First-principles data

| crystal | symmetry | system | functional | result |
|---|---|---|---|---|
| Ba2CoOsO6 | I4/mmm | on the lattice of Sr2CoOsO6 | PBEsol | aggregate compressional wave velocity V_P 6.058 km s⁻¹; speed of sound (shear waves, polycrystal) 3.078 km s⁻¹; Debye characteristic temperature from elastic data 450.7 K |
| orthorhombic S2Si | Ibam | uniaxial ε_[001] = +2%, ε_⊥ = 0 | r2SCAN+D3(BJ) | energy relative to the unstrained structure 4.033 meV/atom; uniaxial stress σ (positive in tension) 2.769 GPa |
| La2FeTe | R-3m | - | SevenNet-l3i5 (machine-learned potential) | formation enthalpy -0.51 eV per atom |
| Ta2Cr2AlC3 | P63/mmc | +0.5% biaxial strain in the (0001) plane | PBEsol+DMFT | largest long-lived d-shell local moment in the paramagnetic state 0.624 μ_B; maximum instantaneous local moment of a d shell 2.028 μ_B; ratio of the quasiparticle effective mass to the band mass 1.597 |
| tetragonal BaLi2O4Si | I-42m | (100)-plane biaxial strain: +1% | HSE06 | E_onset (α = 10 μm⁻¹) 7.565 eV; reflectivity R(λ = 589 nm) 6.768 %; index of refraction n for 589 nm light 1.703; extinction coefficient k at 589 nm 0.000; index of refraction n for 193 nm light 1.952; extinction coefficient k at 193 nm 0.003 |
| cubic Ag12BiIn3 | Im-3m | -2.4% axial strain in the [001] direction | r2SCAN | V/N 18.9 Å³/atom |
| trigonal Cd5MgSe4Te2 | P3m1 | - | PBEsol | V/N 29.8 Å³/atom |
| TaRuCoAl | Pmmm | - | r2SCAN | V/N 14.0 Å³/atom |